First-principles data

## InBNSb [P3m1]
PBEsol results
formation energy: 0.34 eV per atom

## MgVIr4Ga2 [P4/mmm, No. 123]
MACE-MPA-0 (machine-learned potential) results
formation energy: -0.46 eV per atom

## Ti2MoCo6Ni3 [R3m, No. 160]
SevenNet-l3i5 (machine-learned potential) results
formation energy: -0.27 eV per atom

## MgHgPbSnTe4 [P2/m, No. 10]
BEEF-vdW results
remark: doubtful: it includes the strain energy of another functional's geometry
formation energy: -0.31 eV per atom

## KZnBi [P4/nmm, No. 129]
optB88-vdW results
formation energy: -0.31 eV per atom

## MnPt4Li3 [Pmmm, No. 47]
PBEsol results
formation energy: -0.43 eV per atom

## Cu2HgSnS4 [I-42m, No. 121]
PBEsol+D3(BJ) results
remark: doubtful: it includes the strain energy of another functional's geometry
formation energy: -0.39 eV per atom

## LaMn2SiN [Cmcm, No. 63]
PET-OMat-S (machine-learned potential) results
formation energy: -0.78 eV per atom

## Cu5Fe [Cmmm, No. 65]
PET-OMat-S (machine-learned potential) results
formation energy: 0.12 eV per atom

## chromium sulfide bromide (CrSBr) [C2/m, No. 12]
rVV10 results
formation energy: -0.92 eV per atom

## Tl2MgBr2Cl2 [I4/mmm, No. 139]
PET-MAD-S 1.6 (machine-learned potential) results
formation energy: -1.55 eV per atom

## Ta2FeIr3 [Cmmm]
PET-OMat-S (machine-learned potential) results
formation energy: -0.55 eV per atom

## Cd6S2SeTe3 [P3m1]
OFR2 results
remark: doubtful: it includes the strain energy of another functional's geometry
formation energy: -0.56 eV per atom

## CaCdPH [P63mc, No. 186]
MACE-MPA-0 (machine-learned potential) results
formation energy: -0.60 eV per atom

## La6InGe2 [P-62m]
LDA results
remark: doubtful: it includes the strain energy of another functional's geometry
formation energy: -0.53 eV per atom

## Pt3Zn7 [Amm2, No. 38]
PET-OMat-S (machine-learned potential) results
formation energy: -0.36 eV per atom